{"formula": "CH2OH on F/Ir(111) at an F precoverage of 3.9 atoms/nm²", "case": "surface cell area 1.03 nm²", "xc": "rev-vdW-DF2", "closest C(ads)–Ir(surf) contact [Å]": 2.11, "closest O(ads)–Ir(surf) contact [Å]": 2.17, "r(C–H) within the adsorbate [Å]": 1.10, "r(C–O) within the adsorbate [Å]": 1.46, "r(O–H) within the adsorbate [Å]": 1.01}